Calculated properties

compound  case  theory  remark  thermochemical threshold energy at 0 K [eV]
the gas-phase dissociative electron attachment e⁻ + Pd(NH2)(hfac) → Pd(hfac) + NH2⁻  hfac: hexafluoroacetylacetonato  B2GP-PLYP-D3(BJ)//ωB97X-D3(BJ)  not checked against measurements  1.44
gas-phase dissociative ionization e⁻ + GeCl2(NHMe2) → GeCl2⁺ + HNMe2 + 2 e⁻  -  CCSD(T)//ωB97X-D3(BJ)  not checked against measurements  11.36
gas-phase dissociative electron attachment e⁻ + AsMe2(OtBu) → AsMe(OtBu) + CH3⁻  -  B2GP-PLYP-D3(BJ)//ωB97X-D3(BJ)  not checked against measurements  2.66
the gas-phase dissociative ionization e⁻ + CoCp(SMe2) → CoCp⁺ + Me2S + 2 e⁻  -  B2GP-PLYP-D3(BJ)//ωB97X-D3(BJ)  not checked against measurements  8.59
gas-phase dissociative electron attachment e⁻ + BMe3(OMe2) → BMe2(OMe2)⁻ (as loosely held pieces) + CH3  -  ωB97M-V//ωB97X-D3(BJ)  not checked against measurements  4.39
gas-phase dissociative ionization e⁻ + ScCl2(OtBu) → ScCl2 + OtBu⁺ (rearranged) + 2 e⁻  -  B2GP-PLYP-D3(BJ)//ωB97X-D3(BJ)  not checked against measurements  11.29
the gas-phase dissociative ionization e⁻ + S(OtBu)2 → S(OtBu)⁺ (as loosely held pieces) + OtBu + 2 e⁻  -  B2GP-PLYP-D3(BJ)//ωB97X-D3(BJ)  not checked against measurements  10.52
gas-phase dissociative ionization e⁻ + ScCl3(NMe3) → ScCl2(NMe3) + Cl⁺ + 2 e⁻  -  B2GP-PLYP-D3(BJ)//ωB97X-D3(BJ)  not checked against measurements  18.40
gas-phase dissociative ionization e⁻ + TeCl(OtBu) → TeCl + OtBu⁺ (rearranged) + 2 e⁻  -  PBE0-D3(BJ)//ωB97X-D3(BJ)  not checked against measurements  8.12
the gas-phase dissociative electron attachment e⁻ + Se(NH2)(NHtBu) → Se(NH2)⁻ + NHtBu  -  CCSD(T)//ωB97X-D3(BJ)  not checked against measurements  0.83
gas-phase dissociative ionization e⁻ + Hf(NHtBu)(OMe)3 → Hf(OMe)3 + NHtBu⁺ (rearranged) + 2 e⁻  -  B2GP-PLYP-D3(BJ)//ωB97X-D3(BJ)  not checked against measurements  9.29
pyridine-loss channel leading to Fe(CO)3⁻ in gas-phase DEA to Fe(CO)3·py  py: pyridine  r2SCAN-D4//ωB97X-D3(BJ)  not checked against measurements; a ground state's spin is unsure  -0.39
gas-phase dissociative electron attachment e⁻ + B(CH2tBu)Cl2 → BCl2⁻ + CH2tBu  -  CCSD(T)//ωB97X-D3(BJ)  not checked against measurements  2.97
gas-phase dissociative ionization e⁻ + Co(vtms)(CO)(NO) → Co(vtms)(NO)⁺ + CO + 2 e⁻  vtms: vinyltrimethylsilane  PBE0-D3(BJ)//ωB97X-D3(BJ)  not checked against measurements; a ground state's spin is unsure  7.89
gas-phase dissociative ionization LaCl3(thf) + e⁻ → LaCl3⁺ + C4H8O + 2 e⁻  thf: tetrahydrofuran  B2GP-PLYP-D3(BJ)//ωB97X-D3(BJ)  not checked against measurements  11.60
gas-phase dissociative ionization e⁻ + Hnacnac → CH3NC(CH3)CHC(CH3)NH + CH3⁺ + 2 e⁻  parent molecule: N,N'-dimethyl-2,4-pentanediimine (enamine)  CCSD(T)//ωB97X-D3(BJ)  -  12.88